First-principles data

CuTaCo2 (space group #123) by SevenNet-0 (machine-learned potential) -> E_form -0.06 eV per atom
IrMoO5 (space group Amm2) by r2SCAN (remark: doubtful: it includes the strain energy of another functional's geometry) -> E_form -1.42 eV per atom
Nb2CuAl (space group #47) by LAK (remark: doubtful: it includes the strain energy of another functional's geometry) -> E_form -0.17 eV per atom
Ruddlesden-Popper Sr2HfO4 (space group #139) by LDA (remark: doubtful: it includes the strain energy of another functional's geometry) -> E_form -3.48 eV per atom
CuCrSO5 (space group #12) by PBE+U -> E_form -1.71 eV per atom
MgNiF4 (space group #65) by PBEsol -> E_form -2.60 eV per atom
PtMo2ReS8 (space group #156) by PBE (remark: doubtful: it includes the strain energy of another functional's geometry) -> E_form -0.43 eV per atom
ordered CdSe0.5Te0.5 (space group #115) by PBE -> E_form -0.53 eV per atom
IrPt3Si4 (space group #107) by MACE-MPA-0 (machine-learned potential) -> E_form -0.58 eV per atom
Mg2HgSe2S (space group Cmc21) by r2SCAN -> E_form -1.08 eV per atom
Ru2Cu3Al3 (space group #187) by LDA (remark: doubtful: it includes the strain energy of another functional's geometry) -> E_form -0.10 eV per atom
GaAl4BN6 (space group #8) by PET-OMat-S (machine-learned potential) -> E_form -1.11 eV per atom